First-principles data

compound & system & functional & remark & electrostatic potential offset between vacuum plateaus (top minus bottom) [mV] \\
\hline
bilayer of GaSe-type Ga2SSe (Se-Ga-Ga-S from the bottom) on SnS2 in AbC CaaC stacking & anion positions in capital letters, lowest plane first, strained to remove the lattice mismatch & rev-vdW-DF2 & not checked against measurements & -225.7 \\